Simulation summary

## InSiTe₃, sheet, ε_biax = -3% in plane
LDA results
orientationally averaged effective hole mass (harmonic average): 0.228 mₑ
total energy per atom referenced to zero strain: 19.47 meV atom⁻¹
average in-plane stress (tensile positive): -2.536 N/m

## H₅NCl₂ [Imm2], sheared by +3.6% between the [010] and [001] axes
r2SCAN+D3(BJ) results
remark: doubtful
orientationally averaged effective hole mass (harmonic average): 1.723 mₑ